Calculated properties

SCAN predicts that Ba2SiTeS3 (Cc) (remark: doubtful: it includes the strain energy of another functional's geometry) has a Ba2SiS4–Ba2SiTe4 mixing energy (Ama2 endmembers as reference) of -11.47 meV atom⁻¹.
DFT-HSE06 predicts that Ba4Si2Te5S3 (P1) (remark: doubtful: it includes the strain energy of another functional's geometry) has a Ba2SiS4–Ba2SiTe4 mixing energy (Ama2 endmembers as reference) of -18.00 meV atom⁻¹.